Calculated properties

r²SCAN+D3(BJ) gives RbZnSb [F-43m, no. 216] a ΔEf of -0.10 eV/atom.

PET-MAD-S 1.6+D3(BJ) (machine-learned potential) predicts that MgAs4 [P21/c, no. 14] has a ΔEf of -0.30 eV/atom. Experimentally, MgAs4 (P41212) has a formation enthalpy of -126 kJ/mol, or -0.261 eV/atom (298 K).